At the LDA level, In incorporated on the Ge sublattice (In_{Ge}) in tetragonal Sc2CoAl4Ge2 (I4/mmm) (1 in 8) (remark: doubtful: it includes the strain energy of another functional's geometry) shows a ΔE_sub of 0.97 eV.

According to r2SCAN, Sc incorporated on the Zr sublattice (Sc_{Zr}) in trigonal Hf3ZrBi2P2 (P3m1) (1 in 4) has a ΔE_sub of -0.18 eV.